Calculations on Bi2GeSeTe3 (#160) with LAK (remark: doubtful: it includes the strain energy of another functional's geometry) yield a formation energy of -0.12 eV per atom.